r2SCAN+rVV10 gives ZnScGaO4(100) (C2/m, No. 12) an ionization potential (semilocal DFT) of 7.17 eV and a semi-local DFT electron affinity (EA) of 4.05 eV.